| compound | symmetry | theory | shear modulus [GPa] | Young's modulus [GPa] |
|---|---|---|---|---|
| CoCu2Ni2 | R-3m, No. 166 | r2SCAN | 81 | 215 |
| B12Os3V5 | P-6m2, No. 187 | r2SCAN | 231 | 553 |
| Li2HgO2 | R-3m | r2SCAN | 22 | 59 |
| NaFeO3 | R-3 | r2SCAN | 50 | 128 |